We ran HSE06 on N on C's site with added H near the interface of nitrided SiO2 on the polar faces of 4H-SiC (3.8 Å into 4H-SiC from interface 1, Si face (0001) of 4H-SiC against nitrided SiO2) (remark: one site in one model; its depth differs with its charge; this method missed its lab check) and found that its transition level above valence band of 4H-SiC (+2/0) is 1.44 eV.